Computed values

r²SCAN run on palladium germanide Pd3Ge [Immm] finished: reflectance (450 nm) = 44 %, reflectance (550 nm) = 55 %, reflectance (633 nm) = 63 %, reflectance (650 nm) = 64 %